Simulation summary

With PET-OMat-S (machine-learned potential), we obtain for BaHfO6Ti2 (P4/mmm) a G_VRH of 27.95 GPa, a Young's modulus (Voigt–Reuss–Hill average) of 79.41 GPa, a C11 of 269.7 GPa, a C12 of 139.9 GPa, a C13 of 88.99 GPa and a C33 of 320.1 GPa.

With r2SCAN, we obtain for GaInN4Sc2 (Fmmm) a theoretical Eg of 1.87 eV.